Ba3SiO5 (tribarium silicate) [P-43m], hole-type charge carriers by HSE06 with spin–orbit coupling → Seebeck coefficient (1e+18 cm⁻³ doping, 600 K) 825 μV K⁻¹, Seebeck coefficient (1e+19 cm⁻³ doping, 600 K) 626 μV K⁻¹, Seebeck coefficient (1e+20 cm⁻³ doping, 600 K) 428 μV K⁻¹, Seebeck coefficient (1e+21 cm⁻³ doping, 600 K) 228 μV K⁻¹
glaserite-type K3ScV2O8, hole-type charge carriers by r2SCAN with spin–orbit coupling → Seebeck coefficient (1e+18 cm⁻³ doping, 600 K) 819 μV K⁻¹, Seebeck coefficient (1e+19 cm⁻³ doping, 600 K) 620 μV K⁻¹, Seebeck coefficient (1e+20 cm⁻³ doping, 600 K) 422 μV K⁻¹, Seebeck coefficient (1e+21 cm⁻³ doping, 600 K) 224 μV K⁻¹
CdZnSe2 [P-4m2], hole-type charge carriers by HSE06 with spin–orbit coupling → Seebeck coefficient (1e+18 cm⁻³ doping, 600 K) 585 μV K⁻¹, Seebeck coefficient (1e+19 cm⁻³ doping, 600 K) 390 μV K⁻¹, Seebeck coefficient (1e+20 cm⁻³ doping, 600 K) 214 μV K⁻¹, Seebeck coefficient (1e+21 cm⁻³ doping, 600 K) 86 μV K⁻¹
Ba3(BO3)As [P63/mmc], holes by r2SCAN with spin–orbit coupling → Seebeck coefficient (1e+18 cm⁻³ doping, 600 K) 690 μV K⁻¹, Seebeck coefficient (1e+19 cm⁻³ doping, 600 K) 492 μV K⁻¹, Seebeck coefficient (1e+20 cm⁻³ doping, 600 K) 292 μV K⁻¹, Seebeck coefficient (1e+21 cm⁻³ doping, 600 K) 89 μV K⁻¹
Ba3CaTa2O9 [P-3m1], electrons by HSE06 with spin–orbit coupling → Seebeck coefficient (1e+18 cm⁻³ doping, 600 K) -623 μV K⁻¹, Seebeck coefficient (1e+19 cm⁻³ doping, 600 K) -428 μV K⁻¹, Seebeck coefficient (1e+20 cm⁻³ doping, 600 K) -253 μV K⁻¹, Seebeck coefficient (1e+21 cm⁻³ doping, 600 K) -124 μV K⁻¹
La2Si4CN6 [Pnma], electrons by r2SCAN with spin–orbit coupling → Seebeck coefficient (1e+18 cm⁻³ doping, 600 K) -649 μV K⁻¹, Seebeck coefficient (1e+19 cm⁻³ doping, 600 K) -451 μV K⁻¹, Seebeck coefficient (1e+20 cm⁻³ doping, 600 K) -256 μV K⁻¹, Seebeck coefficient (1e+21 cm⁻³ doping, 600 K) -81 μV K⁻¹
Pd2In2O7 [Fd-3m], electrons by r2SCAN with spin–orbit coupling (remark: The electrons are so heavy that they may hop rather than move in bands, which the calculation assumes) → Seebeck coefficient (1e+18 cm⁻³ doping, 600 K) -866 μV K⁻¹, Seebeck coefficient (1e+19 cm⁻³ doping, 600 K) -668 μV K⁻¹, Seebeck coefficient (1e+20 cm⁻³ doping, 600 K) -470 μV K⁻¹, Seebeck coefficient (1e+21 cm⁻³ doping, 600 K) -272 μV K⁻¹
Hg2ZnS3 [P3m1], negative charge carriers (e⁻) by HSE06 with spin–orbit coupling → Seebeck coefficient (1e+18 cm⁻³ doping, 600 K) -304 μV K⁻¹, Seebeck coefficient (1e+19 cm⁻³ doping, 600 K) -133 μV K⁻¹, Seebeck coefficient (1e+20 cm⁻³ doping, 600 K) -43 μV K⁻¹
Cs2HgF4 [I4/mmm], holes by HSE06 with spin–orbit coupling → Seebeck coefficient (1e+18 cm⁻³ doping, 600 K) 728 μV K⁻¹, Seebeck coefficient (1e+19 cm⁻³ doping, 600 K) 530 μV K⁻¹, Seebeck coefficient (1e+20 cm⁻³ doping, 600 K) 339 μV K⁻¹, Seebeck coefficient (1e+21 cm⁻³ doping, 600 K) 181 μV K⁻¹
langasite-type Ba3Zn3(TeO6)(PO4)2, hole-type charge carriers by HSE06 with spin–orbit coupling → Seebeck coefficient (1e+18 cm⁻³ doping, 600 K) 767 μV K⁻¹, Seebeck coefficient (1e+19 cm⁻³ doping, 600 K) 569 μV K⁻¹, Seebeck coefficient (1e+20 cm⁻³ doping, 600 K) 370 μV K⁻¹, Seebeck coefficient (1e+21 cm⁻³ doping, 600 K) 173 μV K⁻¹
BaMg2Si2 [I4/mmm], holes by HSE06 with spin–orbit coupling → Seebeck coefficient (1e+18 cm⁻³ doping, 600 K) 8 μV K⁻¹, Seebeck coefficient (1e+19 cm⁻³ doping, 600 K) 8 μV K⁻¹, Seebeck coefficient (1e+20 cm⁻³ doping, 600 K) 11 μV K⁻¹, Seebeck coefficient (1e+21 cm⁻³ doping, 600 K) 25 μV K⁻¹
KAl(CO3)(OH)2 (potassium aluminum carbonate hydroxide) [Cmcm], hole-type charge carriers by r2SCAN with spin–orbit coupling → Seebeck coefficient (1e+18 cm⁻³ doping, 600 K) 769 μV K⁻¹, Seebeck coefficient (1e+19 cm⁻³ doping, 600 K) 571 μV K⁻¹, Seebeck coefficient (1e+20 cm⁻³ doping, 600 K) 373 μV K⁻¹, Seebeck coefficient (1e+21 cm⁻³ doping, 600 K) 181 μV K⁻¹